Simulation summary

We ran LAK on r2SCAN geometries on an In atom (neighbours O at 2.05, 2.12, 2.13 and 2.42 Å; nearest metal Zn at 2.83 Å; 2.08 Å from the defect) with the most spin in its sphere at an O vacancy (charge +1; the missing O was bonded to 1 In, 1 Ga and 1 Zn; nearest metals Zn at 1.9 Å, In at 2.1 Å, Ga at 2.1 Å, Ga at 3.1 Å and Zn at 3.7 Å) in low-density non-crystalline InGaZnO4 (mass density 4.75 g/cm³) (remark: a learned potential made the glass; this form is never the stable one in HSE06) and found that its integrated s spin density within the atom's PAW sphere is 0.159 electrons, its p-orbital spin population in the atom's PAW sphere is 0.100 electrons and its d-orbital spin population in the atom's PAW sphere is -0.003 electrons.